According to hybrid DFT (HSE06), a nearest-neighbor Li_Mg–N_O pair in B1 magnesia (charge 0, spin 1, about C2v symmetry, nucleus: Mg with 5 O at 2.03 to 2.12 Å and 1 N at 2.19 Å, 2.19 Å from the atom with the most spin, mean of 4 alike) (remark: the isotropic part lacks core polarization) has a principal ²⁵Mg hyperfine value (smallest in size) of 0.60 MHz, a principal ²⁵Mg hyperfine value (middle in size) of 2.18 MHz and a principal ²⁵Mg hyperfine value (largest in size) of 2.18 MHz.